{"formula": "CaLuS2", "sg": "R-3m", "xc": "r²SCAN", "room-temperature resistivity [μΩ cm]": 19.4}
{"formula": "HfTi2ZrN4", "sg": "P3m1", "xc": "GGA-PBEsol", "room-temperature resistivity [μΩ cm]": 19.0}